First-principles data

| formula | symmetry | case | theory | remark | result |
|---|---|---|---|---|---|
| wurtzite zinc oxide | P6₃mc | Zn-site Pd, charge 0, spin 1, about Cs symmetry, nucleus: Zn with 4 O at 1.96 to 1.99 Å, 3.12 Å from the atom with the most spin, mean of 2 alike | PBEsol on HSE06 geometries | - | quadrupole coupling eQVzz/h of ⁶⁷Zn -4.24 MHz; net spin on the atom (in its Voronoi cell) 0.007 electrons |
| α-alumina | R3̄c | Al-site Mo, charge +2, spin 1/2, about C1 symmetry, nucleus: O with 3 Al at 1.89 to 2.05 Å and 1 Mo at 1.93 Å, 1.93 Å from the atom with the most spin | HSE06 | - | isotropic ¹⁷O hyperfine coupling a -2.51 MHz; axial ¹⁷O hyperfine coupling b (A∥ = a + 2b) -11.4 MHz; quadrupole coupling eQVzz/h of ¹⁷O 3.10 MHz; field-gradient asymmetry η 0.81; net spin on the atom (in its Voronoi cell) 0.070 electrons; net s spin on the atom (in its PAW sphere) 0.001 electrons |
| the aqueous cleavage of the Si-O bond of Si(CH2CH2CF3)(OH)2-OSiH3 (a cluster model of a low-k film or a silane's monolayer) by acid hydrolysis with H3O⁺ | - | 3 further explicit waters, etchant at 1 mol/L, associative path | PBE0-D3(BJ)/SMD//B3LYP-D4 | this method missed its lab check; the change with temperature is unreliable; probably too high, as the hydronium must stay beside the bond | log10 of the Eyring rate per bond in s⁻¹ (80 °C, 1 mol/L of etchant) -3.2; log10 of the Eyring rate per bond in s⁻¹ (160 °C, 1 mol/L of etchant) -2.4 |
| h-BN | P63/mmc | Be on B's site next to Be on B's site, at the measured lattice, charge 0, spin 1, about C1 symmetry, nucleus: N with 1 B at 1.42 Å and 2 Be at 1.59 to 1.60 Å, with the most spin | HSE06 | - | isotropic ¹⁴N hyperfine coupling a 10.1 MHz; axial ¹⁴N hyperfine coupling b (A∥ = a + 2b) 17.6 MHz; quadrupole coupling eQVzz/h of ¹⁴N 5.67 MHz; field-gradient asymmetry η 0.28; net spin on the atom (in its Voronoi cell) 0.717 electrons; net s spin on the atom (in its PAW sphere) 0.017 electrons |
| bare Mo(110) surface | - | O atom (in C11H10Co2O5; bonded to C, and to 3 Mo of the surface) of the adsorbed product of the step CCTBA → CO* + C11H10Co2O5* (CCTBA dissociates at its Co-C bond), surface coverage 0.89 nm⁻² | RPBE ΔSCF on r2SCAN+rVV10 geometries | not checked against measurements; the product may have lower forms | core-level O 1s binding-energy shift (relative to O bonded to C in gaseous CCTBA, after adding the adsorbate-free surface's work function) -2.97 eV |
| Hf₂Si₂O₅N₂ in non-crystalline form | - | one He atom, guest in the most stable position of one cell, its centre 2.69 Å from the nearest atom of the empty glass, nearest guest–host pair He–O at 2.70 Å | PBE0-D3(BJ) on r2SCAN+rVV10 geometries | not checked against measurements; a learned potential made the glass | solution energy (from the free gas, negative if bound) -0.02 eV |
| the reaction SiHF* → SiF* + H* on Ir(100) | - | - | rev-vdW-DF2 | this method missed its lab check; the saddle is mainly another motion than the bond's breaking | activation barrier from the adsorbed reactant 0.02 eV |
| gaseous Zn(OiPr) | - | name: isopropoxozinc | binary-encounter-Bethe (BEB) theory on Hartree-Fock orbitals with an ωB97M-V threshold | this method missed its lab check | peak total electron-impact ionization cross section 12.3 Å² |
| the reaction W(CO)6(g) + 3 O2(g) → W(s) + 6 CO2(g) | - | - | rev-vdW-DF2 | this method missed its lab check, putting depositions too far uphill | electronic reaction energy -14.20 eV; reaction free energy with each gas at 1 bar (200 °C) -14.88 eV; reaction free energy with each gas at 1 bar (300 °C) -15.05 eV; reaction free energy with each gas at 1 bar (400 °C) -15.21 eV |
| ScAl | Pm3̄m | Si diffusion via vacancies, starting from an Si_Sc–V_Sc pair, whose minimum-energy arrangement puts Si on the Al sublattice | r2SCAN | - | Bader charge of Si (in the lowest state) -1.88 e; magnetic moment of Si (in the lowest state) 0 μB; relaxation volume (in the lowest state) -20.7 Å³; shortest Si-Sc distance (in the lowest state) 2.81 Å; shortest Si-Al distance (in the lowest state) 2.84 Å |
| Zr in place of one Ru atom 0.8 Å below the stepped Ru(10-15) surface | - | - | rev-vdW-DF2 | this method missed its lab check on pure metals | substitution energy (Zr taken from solid Zr, Ru returned to solid Ru) -1.79 eV; segregation energy (from the like site 3.9 Å deep, negative if this site is favored) -1.18 eV |
| hexagonal La₂O₃(0001), clean at the outset, after O→Cl exchange of 5.8 O per nm² with 2 Cl per O removed | - | 1.20 nm^2 surface supercell | r2SCAN+rVV10 | a rebuilt layer, which a real surface needn't reach | mean Bader charge (added Cl bonded to 4 La, with at least one of those over 0.6 Å above it) -0.78 e; mean Cl-La bond length (added Cl bonded to 4 La, with at least one of those over 0.6 Å above it) 3.111 Å |
| the aqueous equilibrium [Ti(C5H7O2)(OH)(H2O)3]²⁺ + C5H8O2 ⇌ [Ti(C5H7O2)2(H2O)2]²⁺ + 2 H2O | - | ligand, in any protonation state: acetylacetonate | PBE0-D3(BJ)/SMD//B3LYP-D4 with no outer waters | not checked against measurements, and ωB97M-V/SMD's mean absolute error on binding constants is 9.3 log units | log10 of the equilibrium constant at 25 °C 3.9 |
| Si(100)-(2×1) with the dangling bond of every dimer atom saturated by one Cl | - | Al atom (bonded to H and 2 C, and to Cl of the surface) of intact adsorbed AlHMe2, surface coverage 0.85 nm⁻² | PBEsol ΔSCF on r2SCAN+rVV10 geometries | its lab check passed, but had no case like this; its calibration, in a metal, may not carry over; at best metastable, as a reacted form is lower | core-level Al 2p3/2 binding energy (from the vacuum level of the adsorbate-free surface, calibrated to one measured line) 77.94 eV |
| ZnSnO₃ in non-crystalline form | - | reaction Sn-O + NH3 → Sn-NH2 + H-O of one molecule with one Sn-O bond, representative Sn–O bond of 2.04 Å, attacked Sn 6-coordinated by O, leaving O bonded to 2 Sn and 1 Zn at 127° and 128° to the bond, reactant complex with the molecule alongside | r2SCAN+rVV10 | a learned potential made the glass; other bonds change too | distance from the attacked Sn to the leaving O 2.03 Å; distance from the attacked Sn to the molecule's N 3.20 Å; distance from the molecule's N to the transferred H 1.02 Å; distance from the leaving O to the transferred H 1.99 Å |
| rhodium aluminide | Pm3̄m | Ru diffusion via vacancies, replacing rhodium, with a rhodium-site vacancy as its partner | PBEsol on r2SCAN geometries | not checked against measurements | solute-vacancy binding energy (positive if they attract) -0.06 eV |
| amorphous In-Ga-Zn-O (In:Ga:Zn = 2:3:1) | - | O atom (bonded to 3 Ga; 3.51 Å from the defect) at interstitial H (charge +1; as a hydroxyl; nearest metals Ga at 2.3 Å, In at 2.6 Å, In at 2.7 Å, In at 2.9 Å and In at 2.9 Å) | r2SCAN | not checked against measurements; a learned potential made the glass; without the cell's charged background, about 0.2 eV higher per unit of positive charge; with the core hole its sign may differ | initial-state O 1s binding-energy shift (relative to its element's mean in the defect-free film) 0.75 eV; initial-state O 1s binding-energy shift (relative to the same atom without the defect) 0.19 eV |
| Sn_1 on clean ZrN(100) | - | no chemical reaction with the support | RPBE | the same calculation in r2SCAN+rVV10 missed its lab check | binding energy against the free atom (positive if bound) 2.84 eV |
| VCl₃ + CH₃Cl abstraction channel of the gas-phase VCl₄ + CH₃ reaction | - | - | PW6B95-D3(BJ)//ωB97X-D3(BJ) | the same calculation in ωB97M-V missed its lab check on activation energies | activation enthalpy at 298 K (from separated reactants, triplet path) -2.2 kJ/mol |
| the reaction Zr(CH3)2Cp2* → Zr(CH3)Cp2* + CH3* on Si-terminated ZrSi2(021) (axes c < a < b) | - | - | harmonic transition-state theory on rev-vdW-DF2 | this method missed its lab check on barriers; the saddle is mainly another motion than the bond's breaking | log10 of the forward rate constant in s⁻¹ (200 °C) 6.2; log10 of the forward rate constant in s⁻¹ (300 °C) 7.4; log10 of the forward rate constant in s⁻¹ (400 °C) 8.2; log10 of the backward rate constant in s⁻¹ (300 °C, per site at unit coverages) -2.7; log10 of the reaction probability per collision from the gas (300 °C) -1.0 |
| inward diffusion of H at the ferromagnetic Co(0001) surface | - | the most weakly bound atom of an adsorbed layer of 10.5 H atoms/nm² (5 per cell), with the others left on the surface, from its most stable site up to 2.15 Å deep to that 2.15 to 4.3 Å deep | r2SCAN+rVV10 on rescaled rev-vdW-DF2 geometries | not checked against measurements | overall barrier (without zero-point energy) 0.70 eV |
| diamond-cubic germanium | Fd3̄m | Si–H complex (Si_Ge–Hᵢ), at the measured lattice, charge 0, spin 1/2, about C3v symmetry, nucleus: Si with 1 H at 1.59 Å and 3 Ge at 2.37 to 2.38 Å, part of the defect, 3.32 Å from the atom with the most spin | PBEsol on HSE06 geometries | this charge is never the stable one; probably depends on the cell's size; the isotropic part lacks core polarization | isotropic ²⁹Si hyperfine coupling a -61.2 MHz; axial ²⁹Si hyperfine coupling b (A∥ = a + 2b) -7.22 MHz |
| gaseous ethylenediamine | - | N atom (bonded to 2 H and C; N-C 1.46 Å), single molecule in vacuum | CCSD(T) with a fixed core hole on r2SCAN+rVV10 geometries | - | core-level N 1s binding-energy shift (relative to N bonded to 3 H in gaseous NH3) -0.97 eV |
| Si-Si back-bond oxidation of edge SiH(OH)-Si on an H-saturated Si10 cluster mimicking a (100) silicon face, by H₂O₂ and HF in water | - | 3 extra explicit H2O, preassociated etchant at 1 mol/L, multistep oxidation | r2SCAN-D4/SMD//B3LYP-D4 | this method missed its lab check | Gibbs energy barrier at 25 °C (largest rise from the reactants or any minimum reached first) 52.6 kJ/mol; log10 of the Eyring rate per bond in s⁻¹ (25 °C, 1 mol/L of preassociated etchant) 3.6 |